| crystal | method | remark | result |
|---|---|---|---|
| In0.25Al0.625Ga0.125Sb/In0.875Al0.125As0.5625Sb0.4375 interface (substrate: InAs0.5625Sb0.4375(110)) | HSE06 with spin–orbit coupling | - | conduction band offset of In0.875Al0.125As0.5625Sb0.4375 with respect to In0.25Al0.625Ga0.125Sb -1.08 eV; valence band offset of In0.25Al0.625Ga0.125Sb with respect to In0.875Al0.125As0.5625Sb0.4375 0.0492 eV; computed bandgap of In0.25Al0.625Ga0.125Sb 1.18 eV; computed bandgap of In0.875Al0.125As0.5625Sb0.4375 0.147 eV |
| PbHfO3/BaSnxGe1−xO3 (x = 0.5) interface (substrate: PbHf0.25Sn0.75O3(001)) | a dielectric-dependent hybrid with spin–orbit coupling | this method failed a lab check: barrier for electrons | conduction band offset of BaSn0.5Ge0.5O3 with respect to PbHfO3 -2.69 eV |
| AlAs1−xPx (x = 0.75)/In0.125Al0.75Ga0.125As interface (substrate: GaAs(001)) | HSE06 with spin–orbit coupling | - | conduction band offset of In0.125Al0.75Ga0.125As with respect to AlAs0.25P0.75 0.445 eV; valence band offset of AlAs0.25P0.75 with respect to In0.125Al0.75Ga0.125As -0.448 eV; computed bandgap of AlAs0.25P0.75 1.87 eV; computed bandgap of In0.125Al0.75Ga0.125As 1.87 eV |
| GaAs1−xSbx (x = 0.125)/MgS interface (substrate: GaAs(110)) | HSE06 with spin–orbit coupling | this method failed a lab check: barrier for electrons | conduction band offset of MgS with respect to GaAs0.875Sb0.125 0.550 eV |